First-principles data

compound  case  functional  remark  stable charge with the Fermi level at the VBM of 4H-SiC [e]  stable charge with the Fermi level at the CBM of 4H-SiC [e]
V_Si near the SiO2/4H-SiC(1-100) interface  2.8 Å into the 4H-SiC from interface 1, at a site bonded to 4 C  r²SCAN  one site in one model; shallow levels aren't counted; the defect moves or rebonds away from this site  2  -3